Q: What does PBE+D3(BJ) give for Pt₃SSe₃Te₂ (space group P3m1, no. 156) (+0.5% equibiaxial strain in (0001))?
A: The (0001) out-of-plane strain is -0.688 %.

Task: estimate the GGA-PBE result for SrMn2As2 (space group P-3m1) (-0.8% biaxial strain in the (0001) plane).
Answer: (0001) out-of-plane strain 0.436 %

Task: estimate the GGA-PBEsol result for SnGe₇Si₄ (space group P3m1, no. 156) (+2% equibiaxial strain in (0001)).
Answer: (0001) out-of-plane strain -0.694 %

Task: estimate the GGA-PBE result for Y2Ni12As7 (space group P-6) (+2% biaxial strain in the (0001) plane).
Answer: (0001) out-of-plane strain -2.093 %